Computed values

crystal  symmetry  theory  bulk modulus B [GPa]
Ag3In2Ge  P6/mmm  HISS  67
In4GaSb3As2  R3m  PET-MAD-S 1.6 (machine-learned potential)  48
Na-Ba-Sr-Bi compound Na2BaSrBi2  P-4m2  GGA-PBEsol  23
Sc-Ru-Co compound Sc2RuCo  P4/mmm  SevenNet-0 (machine-learned potential)  151